Simulation summary

RuBr3 in C2/m by r2SCAN+rVV10 → mean distance from the Ru site to its 6 nearest neighbours 2.502 Å